Calculated properties

Within GGA-PBEsol, chalcopyrite MgSiP2 (I-42d) (+1.6% uniaxial strain along [001], other dimensions held) is found to have a lowest optical phonon at the zone centre (negative if imaginary) of 116.8 cm⁻¹.

ordered Sr₀.₅Ba₀.₅F₂ (P4/mmm) was studied in GGA-PBEsol, where its lowest optical phonon at the zone centre (negative if imaginary) equals 106.3 cm⁻¹, its mean electronic relative permittivity equals 2.353, its long-wavelength refractive index (mean over directions) equals 1.534 and its birefringence (extraordinary less ordinary index) equals 0.003.

cubic diamond (C) (-2% equibiaxial strain in (001)) was studied in GFN1-xTB (tight binding), where its lowest optical phonon at the zone centre (negative if imaginary) equals 1355 cm⁻¹.

Within PET-OMAD-S (machine-learned potential), HfTaC2 (P4/mmm) (at 20 GPa) is found to have a lowest optical phonon at the zone centre (negative if imaginary) of 163.8 cm⁻¹.

1T-HfS₂ (+1.5% equibiaxial strain in (0001)) was studied in PBE+D3(BJ), where its lowest optical phonon at the zone centre (negative if imaginary) equals 148.1 cm⁻¹, its mean electronic relative permittivity equals 8.632 and its long-wavelength refractive index (mean over directions) equals 2.938. Measurements on unstrained HfS2 (CdI2 type, P-3m1) find an electronic permittivity of 5.3 (in the basal plane, 298 K, infrared reflectance). Measurements on unstrained HfS2 (P-3m1) find a refractive index of 2.49.

Al₃AsP₂ (P3m1) (uniaxial strain ε = -0.5% along [0001]) was studied in GGA-PBE, where its lowest optical phonon at the zone centre (negative if imaginary) equals 53.69 cm⁻¹ and its mean electronic relative permittivity equals 8.578.

SSe₂Sn₃ (Immm) was studied in PET-OMat-S (machine-learned potential), where its lowest optical phonon at the zone centre (negative if imaginary) equals -74.21 cm⁻¹.

antifluorite Mg₂Sn (Fm3̄m) was studied in AM05, where its lowest optical phonon at the zone centre (negative if imaginary) equals 192.5 cm⁻¹.

ordered HgS₀.₆₂₅Se₀.₃₇₅ (P3m1) was studied in Stillinger-Weber (force field), where its lowest optical phonon at the zone centre (negative if imaginary) equals 18.67 cm⁻¹.

NiRuSi₄ (P4/mmm) was studied in LDA, where its lowest optical phonon at the zone centre (negative if imaginary) equals 132.1 cm⁻¹.

Within GGA-PBEsol, rutile O₂Sn (P4₂/mnm) is found to have a lowest optical phonon at the zone centre (negative if imaginary) of 103.5 cm⁻¹.

ordered Ge₀.₂₅Si₀.₇₅ (R3m) (at 1 GPa) was studied in LDA, where its lowest optical phonon at the zone centre (negative if imaginary) equals 93.03 cm⁻¹.

trigonal Te (P3121) (+2.25% shear strain between [1-100] and [11-20]) was studied in PBE+D3(BJ), where its lowest optical phonon at the zone centre (negative if imaginary) equals 79.36 cm⁻¹.

Ga2Al2P3As (Pm) (+3.6% biaxial strain in the (100) plane, other dimensions held) was studied in GGA-PBEsol, where its lowest optical phonon at the zone centre (negative if imaginary) equals 78.11 cm⁻¹.

Within SevenNet-l3i5 (machine-learned potential), SrMgGe (F-43m) is found to have a lowest optical phonon at the zone centre (negative if imaginary) of 155.9 cm⁻¹.

S₃Sn₂Zn (P3̄m1) was studied in GGA-PBE, where its lowest optical phonon at the zone centre (negative if imaginary) equals -152.7 cm⁻¹.

CdMgS₃Zn (P3m1) was studied in GGA-PBE, where its lowest optical phonon at the zone centre (negative if imaginary) equals 48.93 cm⁻¹, its mean electronic relative permittivity equals 5.326 and its long-wavelength refractive index (mean over directions) equals 2.308.

HfO₆Pb₂Ti (Imm2) was studied in MACE-MPA-0 (machine-learned potential), where its lowest optical phonon at the zone centre (negative if imaginary) equals 38.46 cm⁻¹.

AlAsInSb (Pmm2) was studied in SevenNet-0+D3(BJ) (machine-learned potential), where its lowest optical phonon at the zone centre (negative if imaginary) equals 69.44 cm⁻¹.

TaWCo6 (P-6m2) was studied in EAM (force field), where its lowest optical phonon at the zone centre (negative if imaginary) equals 41.43 cm⁻¹.

Within PBE+D3(BJ), BrPZn₂ (R3m) is found to have a lowest optical phonon at the zone centre (negative if imaginary) of 48.79 cm⁻¹.

La₂NiSi₆ (Amm2) was studied in PET-OMat-S (machine-learned potential), where its lowest optical phonon at the zone centre (negative if imaginary) equals -153.5 cm⁻¹.

Within SevenNet-l3i5+D3(BJ) (machine-learned potential), ScIn2AlO6 (R3) is found to have a lowest optical phonon at the zone centre (negative if imaginary) of 142.4 cm⁻¹.

S₂W (P6₃/mmc) (+1.2% equibiaxial strain in (0001)) was studied in PBE+D3(BJ), where its lowest optical phonon at the zone centre (negative if imaginary) equals 29.48 cm⁻¹ and its mean electronic relative permittivity equals 11.74. In the lab, unstrained S2W (3R, R3m) shows an electronic permittivity of 19 (in the basal plane, 298 K, derived from reflectance at 0.83 um).

Within PET-OMat-S (machine-learned potential), GeNi₃PdSi (P3m1) is found to have a lowest optical phonon at the zone centre (negative if imaginary) of 91.41 cm⁻¹.

A 2D form of SSeTi (using the ZrSSe cell parameters) was studied in SevenNet-0 (machine-learned potential), where its lowest optical phonon at the zone centre (negative if imaginary) equals 69.36 cm⁻¹.

Ge₃S₂Te (I4/mmm) was studied in LDA, where its lowest optical phonon at the zone centre (negative if imaginary) equals -119.0 cm⁻¹.

CuPt-ordered Ga₀.₅Al₀.₅As (R3m) (uniaxial strain ε = -0.75% along [0001]) was studied in GGA-PBEsol, where its lowest optical phonon at the zone centre (negative if imaginary) equals 61.60 cm⁻¹.

Hg₃K₂S₈Si₂ (C2) was studied in PET-OMat-S (machine-learned potential), where its lowest optical phonon at the zone centre (negative if imaginary) equals 25.65 cm⁻¹.

Within LDA, w-BN (P6₃mc) (+2% axial strain along [11̄00] at fixed cross-section) is found to have a lowest optical phonon at the zone centre (negative if imaginary) of 472.1 cm⁻¹ and a mean electronic relative permittivity of 4.588. Measurements on unstrained BN (zincblende, F-43m) find an electronic permittivity of 4.5.

Within GFN1-xTB (tight binding), Bi₄GeTe₇ (P3̄m1) (at 2 GPa) is found to have a lowest optical phonon at the zone centre (negative if imaginary) of -145.9 cm⁻¹.

In3Al2PSb4 (R3m) was studied in PET-MAD-S 1.6 (machine-learned potential), where its lowest optical phonon at the zone centre (negative if imaginary) equals 27.54 cm⁻¹.